DFT results

Formula & Space group & Case & Theory & Remark & Result \\
\hline
NiWO4 & C2/m & - & r²SCAN & - & unit-cell parameter a 9.598 angstrom; unit-cell parameter b 8.746 angstrom; lattice constant c 7.724 angstrom; cell angle beta (conventional cell) 114.5 deg \\
monoclinic ordered RuAl$_{0.5}$Ga$_{1.5}$ & #5 & - & HSE & - & ΔE$_{f}$ -0.6 eV/atom \\
cubic HfFe$_{4}$Pt & #216 & Ti$_\text{Hf}$ defect, 1 in 4 & PET-OMat-S (machine-learned potential) & - & ΔE$_{sub}$ 0.3 eV \\
Y2PbTe4 & P-1 & neutral Te vacancy (5-fold site), 35-atom cell, from the pure elements & DFT-LDA & doubtful: it includes the strain energy of another functional's geometry & formation energy E$_{f}$ 3.0 eV \\
CaGa2Al & Pnma & (001) surface, 16.7 Å film & HSE & - & computed bandgap 0.0 eV \\
tetragonal Sr$_{3}$YZn$_{4}$(110) & #123 & 13.2 Å film & vdW-DF-C09 & - & electronic DOS in a window of about ±0.2 eV centered on the Fermi energy 0.788 states/eV per atom \\
tetragonal Hg$_{2}$GePbP$_{4}$ & #82 & - & r²SCAN & - & atomic volume 25 Å3/atom \\
monoclinic Cs$_{2}$NbBr$_{2}$I$_{4}$(110) & #12 & 20.4 Å film & TASK & - & E$_{vac}$ − E$_{F}$ 3.6 eV \\
Ga2SSeTe & Cm & (0 1 0) slab, 7.8 Å film & MS1 & - & electron affinity 3.7 eV \\
Re2SSe2Te & P-1 & sheet, 2 layers & rev-vdW-DF2 & - & electron affinity 4.0 eV \\
α-TiAu & - & Re$_\text{Ti}$ defect, 1 in 16 & r²SCAN & - & electronic DOS in a window of about ±0.4 eV centered on the Fermi energy 0.578 states/eV per atom \\
tetragonal Ta$_{4}$NbW(110) & #123 & 9.2 Å film & TM & doubtful: it includes the strain energy of another functional's geometry & surface formation energy 2.9 J/m² \\
trigonal CdCo$_{2}$F$_{6}$ & #162 & - & HSE & - & computed bandgap 3.8 eV \\
3R-silver indium oxide & - & Y$_\text{In}$ defect, 1 in 7 & r²SCAN & - & unit-cell parameter a 3.314 angstrom; lattice constant c 18.93 angstrom; mean distance between the dopant and its 6 nearest neighbours 2.262 angstrom; change in average atomic volume 1.700 % \\
A15 V3Ir & Pm-3n & Au substituting for Ir, 1 in 8 & GGA-PBEsol & - & ΔE$_{sub}$ 1.6 eV \\
monoclinic Zn$_{2}$ZrTi$_{2}$SnO$_{10}$ & #8 & - & GGA-PBEsol & - & ΔE$_{f}$ -2.4 eV/atom \\
rhombohedral Po$_{2}$Bi$_{2}$S & #166 & - & DFT-LDA & - & atomic volume 32 Å3/atom \\
triclinic copper(II) tantalate(100) & #2 & 10.9 Å film & HSE & not the ground state & net spin moment 0.1 μ_B/atom \\
trigonal HfZr$_{2}$PtTe$_{8}$ & #156 & Sb$_\text{Te}$ defect (site 3 of 8), 1 in 32 & GAM & doubtful: it includes the strain energy of another functional's geometry & ΔE$_{sub}$ 1.1 eV \\
monoclinic SnSe$_{5}$ & #12 & Si$_\text{Sn}$ defect, 1 in 6 & DFT-LDA & - & computed largest energy gap near the Fermi level 0.279 eV; computed energy gap between occupied and unoccupied states 0.279 eV \\
monoclinic CaGeP$_{2}$O$_{8}$ & #15 & - & r²SCAN & - & computed largest energy gap near the Fermi level 5.231 eV; computed energy gap between occupied and unoccupied states 5.231 eV \\
tetragonal HfPt$_{2}$Au & #123 & - & MACE-MPA-0 (machine-learned potential) & - & elastic modulus C$_{44}$ 82.96 GPa; Hill-averaged Poisson ratio 0.344 \\
HfTiSSe$_{3}$ & - & vanadium at the Ti position in a sheet, 1 in 6 & r²SCAN+D3(BJ)-ATM & doubtful: the moment doesn't fit the electron count, so bands are partly filled on this k-mesh & net spin magnetic moment per cell 1.42 μB; highest spin moment of any atom 1.493 μB \\
orthorhombic Pb$_{2}$CdTe$_{3}$ & #71 & V$_\text{Cd}^{×}$ defect, 30-atom cell & r²SCAN & - & mean outward NN displacement Δr around the defect 0.153 angstrom; largest displacement of a host atom 0.359 angstrom \\